1. Mo(110), with half a layer of O in threefold hollows (2×1), then modified (added F: 3.6 per nm²), recoil ejection of F from the surface, PKA: outermost F with 3 F–Mo bonds to the surface, E_PKA = 5.296 eV, direction: outward normal, cell: 1.12 nm², temperature: 0 K, one trajectory: r2SCAN molecular dynamics kinetic energy of the F along the normal (at 7.57 fs) 4.36 eV, kinetic energy of the F along the normal (at 16.35 fs) 2.93 eV, kinetic energy of the F along the normal (at 25.29 fs) 1.96 eV, kinetic energy of the F along the normal (at 38.72 fs) 1.23 eV, kinetic energy of the F along the normal (at 54.82 fs) 0.95 eV